According to DFT-PBEsol, Re diffusion along the Σ9 (221)[1-10] symmetric tilt grain boundary in fcc Ir (remark: the same calculation in r2SCAN missed its lab check; not relaxed in its magnetic state) has a segregation energy relative to the most stable site in bulk Ir (negative = favourable) of -0.14 eV.